Formula	Symmetry	System	Theory	Remark	Result
rhombohedral AlBiO3	R3c	Li_{Al}, 1 out of 8	r2SCAN+rVV10	-	substitution energy E_sub 6.2 eV
InAl7PAs7	Cm	neutral As vacancy (site 4 of 5), 32-atom cell	GGA-PBEsol	doubtful: the moment doesn't fit the electron count, so bands are partly filled on this k-mesh	calculated energy of the lowest unoccupied state relative to the highest occupied state 0.000 eV
MnCo2Al4	R-3m	neutral Co-on-Mn antisite, 42-atom cell	GGA-PBEsol	-	mean outward NN displacement Δr around the defect -0.022 Å; maximum host-atom displacement 0.077 Å
Nb2Te3	P21/m	neutral Te vacancy (5-fold site), 30-atom cell	r²SCAN	-	N(E) within ~0.4 eV of EF 0.481 states/eV per atom